Q: What does MACE-MPA-0 (machine-learned potential) give for a (001) slab of WMo [P2$_{1}$/m] (5.2 Å thin film)?
A: The surface formation energy is 3.13 J/m².

Q: What does HSE06@PBE give for an ultrathin sheet of In$_{5}$GaTe$_{2}$Se$_{4}$ [Cm] (2L) (remark: doubtful)?
A: The CBM depth below vacuum is 4.49 eV.

Q: What does DFT (PBEsol) give for a (010) slab of m-hafnium oxide (5.1 Å thin film) (remark: doubtful: it includes the strain energy of another functional's geometry)?
A: The surface formation energy is 2.74 J/m².

Task: estimate the DFT (PBEsol) result for a (010) slab of AuCuSn$_{8}$ [C222] (17.4 Å thin film).
Answer: surface formation energy 0.45 J/m²

Task: estimate the revPBE+D3(BJ) result for N-site O (ON) (next to 1 Ge and 3 Si) in GeSi$_{2}$N$_{4}$ [Imma] (substituted fraction x = 1/16).
Answer: calculated width of the largest electronic gap close to E$_{F}$ 1.849 eV and calculated energy separation between the highest filled and lowest empty states 0.000 eV

Q: What does DFT-LDA give for a neutral vacant O site (VO) in InLiO [Cmmm] (-0.8% biaxial strain in the (110) plane of the ordered structure, 24-atom supercell, referenced to the pure elements)?
A: The formation energy is 2.47 eV.

Q: What does HSE06@PBE give for Mg$_{4}$Si$_{3}$GeN$_{8}$ [P1]?
A: The calculated band-gap energy is 5.13 eV.

Task: estimate the PBE+D3(BJ) result for a (110) slab of zinc-blende SnGe (8.6 Å slab, dangling bonds saturated with H).
Answer: ionization potential 4.49 eV

Task: estimate the revPBE result for a (110) film of ZnSe (about 8 Å thick, with O for the outermost Se).
Answer: calculated band-gap energy 0.64 eV

Task: estimate the r2SCAN meta-GGA result for TiVRuC [P-3m1].
Answer: C33 452.2 GPa and C44 23.37 GPa

Q: What does r2SCAN+D3(BJ) give for an ultrathin sheet of ZrSn$_{2}$S$_{6}$ [C2/m] (1-layer-thick film)?
A: The ionization potential is 6.96 eV.

Q: What does DFT (PBE) give for a neutral Cr-on-Zr antisite in HfZrCrN3 [P3m1] (36-atom cell)?
A: The mean outward relaxation of the nearest neighbours around the defect is -0.082 angstrom and the maximum displacement of a host atom from its unrelaxed position is 0.136 angstrom.

Task: estimate the DFT (PBE) result for a (110) thin film of potassium fluoride (thickness ~11 Å, Na replacing the outermost K atoms).
Answer: ionization potential 5.94 eV

Q: What does r2SCAN meta-GGA give for Ta-site W (WTa) in TaMoC$_{2}$ [Imm2] (W doping level: 25%)?
A: The a is 2.953 angstrom, the lattice constant b is 5.702 angstrom, the lattice constant c is 5.138 angstrom, the average bond length at the dopant site (6 nearest neighbors) is 2.204 angstrom and the lattice volume change on a per-atom basis is -1.293 %.

Task: estimate the DFT (PBEsol) result for LaYAl$_{2}$O$_{6}$ [I-42m].
Answer: atomic volume 10.4 Å^3/atom

Task: estimate the DFT (PBE) result for ScAlGa [Imma].
Answer: DOS near E$_{F}$ (about ±0.4 eV) 0.503 states/eV per atom

Task: estimate the r2SCAN meta-GGA result for a (010) slab of InGaS$_{3}$ [Cm] (7.7 Å thin film).
Answer: ionization potential 6.61 eV

Task: estimate the PBE+D3(BJ) result for an ultrathin sheet of Ta$_{2}$PdSe$_{6}$ [C2/m] (1-layer-thick film).
Answer: WF 5.06 eV

Task: estimate the DFT-LDA result for Zr-site Hf (HfZr) in BaZrAg$_{2}$Sb$_{4}$ [P4mm] (substituted fraction x = 1/4) (remark: doubtful).
Answer: DOS near E$_{F}$ (about ±0.4 eV) 0.367 states/eV per atom

Q: What does DFT (PBE) give for neutral H at an interstitial site (H$_\text{i}$) in GaAl$_{3}$O$_{6}$ [R3] (40-atom cell, μ$_{i}$ = μ$_{i}$(pure element)) (remark: doubtful: it includes the strain energy of another functional's geometry)?
A: The formation energy is 3.97 eV.

Q: What does DFT (PBE) give for KLaHf2O6 [Fm-3m]?
A: The atomic volume is 14.1 Å^3/atom.

Task: estimate the r2SCAN meta-GGA result for a neutral vacant W site (VW) in NbWS$_{4}$ [P-6m2] (24-atom simulation cell).
Answer: DOS near E$_{F}$ (about ±0.4 eV) 0.634 states/eV per atom

Q: What does DFT-LDA give for a (110) slab of chalcopyrite zinc germanium arsenide (7.9 Å thin film)?
A: The CBM depth below vacuum is 4.79 eV.
In the lab, ZnGeAs2 (chalcopyrite, I-42d) shows an electron affinity of 4.2 eV.

Task: estimate the DFT (PBEsol) result for neutral Hf on the Zr site (HfZr) in Hf$_{3}$Zr$_{2}$N$_{5}$ [C2/m] (30-atom simulation cell).
Answer: mean outward relaxation of the nearest neighbours around the defect -0.038 angstrom and maximum displacement of a host atom from its unrelaxed position 0.042 angstrom